First-principles data

| formula | space group | system | theory | remark | static dielectric constant | measured |
|---|---|---|---|---|---|---|
| AlGaSc2N4 | No. 82 | - | r²SCAN | - | 11.1 | - |
| Au2NaCs3Sb2 | No. 6 | - | PBEsol | doubtful | 15.3 | - |
| NbTaK2O6 | No. 8 | +2% uniaxial strain parallel to [001] | r²SCAN | - | 70.6 | KTa0.50Nb0.50O3 (alloy): static permittivity 290 (at 12.5 GHz, 350 nm film on R-plane sapphire, resonant cavity) |
| weberite-type NbLa3O7 | No. 62 | ε_biax = -2.4% in the (100) plane | PBEsol | - | 42.6 | - |
| H8NC3Cl | P21/c | +2.4% uniaxial strain along [010] | r²SCAN | - | 4.1 | - |
| magnesium scandium sulfide thiospinel | - | +3% uniaxial strain parallel to [001] | PBEsol | - | 15.9 | - |
| SnZrBa2O6 | No. 123 | - | PBEsol | - | 34.2 | - |
| potassium hexabromoplatinate(IV) (K2PtBr6) | No. 128 | - | PBEsol | - | 8.8 | - |
| TlLiKP | No. 160 | - | PBEsol | doubtful | 15.5 | - |
| H-type lanthanum disilicate | No. 2 | +1.6% uniaxial strain parallel to [010] | PBEsol | - | 15.4 | - |
| Zn4CdSeTe4 | No. 44 | - | SG4 | doubtful | 11.4 | - |
| AlBa2SbO6 | No. 225 | lattice parameters set to Sr2AlSbO6 values | PBEsol | - | 13.8 | - |